Calculated properties

Within MACE-MPA-0 (machine-learned potential), intermetallic AgAuIn4 (No. 38) is found to have a highest zone-centre vibration of the computed cell of 138.6 cm⁻¹. Within MACE-MPA-0 (machine-learned potential), NaBaAgHfS4 (P-421m) is found to have a highest zone-centre vibration of the computed cell of 363.5 cm⁻¹ and an energy relative to the I-4 order of 2.305 meV/atom. SnSiO4 (No. 91) was studied in rigid-ion Morse (force field), where its highest zone-centre vibration of the computed cell equals 1030 cm⁻¹ and its energy relative to the F-43m order equals 36.74 meV/atom. YSn3 (P4/mmm) (on the lattice of NpSn3) was studied in PET-OMat-S (machine-learned potential), where its highest zone-centre vibration of the computed cell equals 151.4 cm⁻¹. Within PBEsol, Tl2MnSiS4 (I-42m) is found to have a highest zone-centre vibration of the computed cell of 499.8 cm⁻¹ and a largest spin moment on one atom of 4.136 μB. Within MACE-MPA-0 (machine-learned potential), manganese antimonide (MnSb4) (No. 69) (remark: doubtful) is found to have a highest zone-centre vibration of the computed cell of 93.38 cm⁻¹. Au3NbTe4 (Imm2) was studied in SevenNet-0 (machine-learned potential), where its highest zone-centre vibration of the computed cell equals 196.3 cm⁻¹ and its energy relative to the P-43m order equals 86.74 meV/atom. Na2Bi2O2SSe (Cmm2) (Cmm2 order) was studied in SevenNet-0 (machine-learned potential), where its highest zone-centre vibration of the computed cell equals 444.8 cm⁻¹ and its energy relative to the P4mm order equals 1.362 meV/atom. Pb4SSe2Te (No. 67) was studied in PET-MAD-S 1.6 (machine-learned potential), where its highest zone-centre vibration of the computed cell equals 163.5 cm⁻¹ and its energy relative to the I-4m2 order equals -4.945 meV/atom. BaMoAsO6 (No. 162) was studied in PET-OMat-S (machine-learned potential), where its highest zone-centre vibration of the computed cell equals 766.3 cm⁻¹ and its energy relative to the P312 order equals 34.33 meV/atom. Within PET-MAD-S 1.6 (machine-learned potential), intermetallic ScPd4ZnGa2 (No. 119) is found to have a highest zone-centre vibration of the computed cell of 260.4 cm⁻¹. silver manganese gallium selenide (Ag2MnGaSe4) (No. 40) was studied in SevenNet-0 (machine-learned potential), where its highest zone-centre vibration of the computed cell equals 232.3 cm⁻¹ and its energy relative to the I-4 order equals 13.94 meV/atom. Within MACE-MPA-0 (machine-learned potential), Hf4CO (No. 47) is found to have a highest zone-centre vibration of the computed cell of 516.1 cm⁻¹ and an energy relative to the I41md order of 3.563 meV/atom. Within SevenNet-0 (machine-learned potential), PbCuAsS4 (No. 5) (remark: doubtful: it relaxed to a cell whose proportions differ from the given one's by over 8%) is found to have a highest zone-centre vibration of the computed cell of 363.1 cm⁻¹ and an energy relative to the I-4 order with 100% unlike pairs of 6.401 meV/atom. KRbLiHgF6 (P4/nmm) was studied in SevenNet-0 (machine-learned potential), where its highest zone-centre vibration of the computed cell equals 379.1 cm⁻¹ and its energy relative to the F-43m order equals -1.325 meV/atom. CrSn2 (I4/mcm) was studied in SevenNet-0 (machine-learned potential), where its highest zone-centre vibration of the computed cell equals 188.6 cm⁻¹.